## bare beta-Ga₂O₃(010), reaction Ga* + 3 Hhfac(g) → Ga vacancy holding 3 H + Ga(hfac)3(g) at a top Ga atom (originally bonded to 3 O), surface area of 1.37 nm² per cell
RPBE//r2SCAN+rVV10 results
remark: r2SCAN+rVV10 missed its lab check on which materials etch; the surface is metastable, as it has a lower form
overall reaction energy per removed atom: -3.24 eV

## surface reaction SiHF₂* → SiF₂* + H* on the Si-terminated MnP-type RhSi(011) surface (axes b < a < c)
optB88-vdW//rev-vdW-DF2 results
remark: the same calculation in rev-vdW-DF2 missed its lab check
activation barrier relative to the adsorbed reactant: 0.28 eV

## gaseous AlMe2Br, name: bromodimethylaluminium
binary-encounter-Bethe (BEB) theory on Hartree-Fock orbitals with an ωB97M-V threshold results
remark: not checked against measurements
Maxwellian EII rate coefficient at kT_e = 2 eV: 3.2e-16 m³/s
Maxwellian EII rate coefficient at kT_e = 3 eV: 2.8e-15 m³/s
Maxwellian EII rate coefficient at kT_e = 5 eV: 1.9e-14 m³/s
Maxwellian EII rate coefficient at kT_e = 10 eV: 9.6e-14 m³/s

## 4H-silicon carbide, Hᵢ–O_C, global-minimum configuration found for each charge state
r2SCAN results
remark: the pair may not be bound; one charge would lose its carrier to a band; not checked against measurements
transition level (1+/3+) above Ev: -0.04 eV
rate of change with pressure of ET − EV for the (+3/+1) level: 6 meV/GPa
linear pressure coefficient of E_CBM − ε(+3/+1): -4 meV/GPa

## antipolar Pbca phase of ZrO₂ with In and Ta substituted on 3.12% and 3.12% of the cation sites, respectively, cell and ions relaxed to zero stress, single Zr₃₀InTaO₆₄ SQS cell
r2SCAN+rVV10 results
effective coordination number of O: 3.4
average bond length of O: 2.144 angstrom

## an O vacancy near the interface of monoclinic HfO2(001) on amorphous SiO2, 0.6 Å into the amorphous SiO2 from interface 2, at a site bonded to 1 Hf + 1 Si, Fermi level at the VBM of monoclinic HfO2, against O2 molecules
HISS results
remark: one site in one model; not checked against measurements
ΔHf (q = +1): 2.12 eV
ΔHf (q = 0): 5.91 eV
ΔHf (q = -1): 11.94 eV
ΔHf (q = -2): 18.57 eV

## fcc Cu(221) with a flat, clean surface, primitive surface cell
LAK + Boltzmann transport results
remark: the same calculation in r2SCAN missed its lab check
complement of the specularity parameter, 1 - p (0 for specular scattering): 0.327
resistivity increase due to surface scattering times film thickness, per surface, for thick films, averaged over the direction of current flow: 4.03 μΩ cm nm
excess resistivity × film thickness per surface, thick-film limit, for current flow along [1-10]: 1.71 μΩ cm nm
excess resistivity × film thickness per surface, thick-film limit, for current flow along [11-4]: 6.35 μΩ cm nm
unrelaxed 1 − p, with p the Fuchs specularity parameter (0 for specular reflection): 0.325
Δρ·d per surface, thick-film limit, p = 0: 12.33 μΩ cm nm

## CrB-type vanadium monoboride (Cmcm), crystal structure from r2SCAN, cell edges c, a, b in order of increasing length
HSE06 results
ρλ along the a axis at constant λ: 19.6 ×10⁻¹⁶ Ω m²
ρλ along the b axis at constant λ: 13.2 ×10⁻¹⁶ Ω m²
ρλ along the c axis at constant λ: 12.5 ×10⁻¹⁶ Ω m²
resistivity times electron mean free path (same λ for all states, from the directional mean of the conductivity): 14.5 ×10⁻¹⁶ Ω m²